{"compound": "Au1 Si1 Yb1", "space_group": "Imm2", "method": "r²SCAN", "bulk modulus [GPa]": 95}
{"compound": "La2 O1 S2", "space_group": "Ibam", "method": "r²SCAN", "mean Bader charge (La) [e]": 2.01, "mean Bader charge (O) [e]": -1.34, "mean Bader charge (S) [e]": -1.34}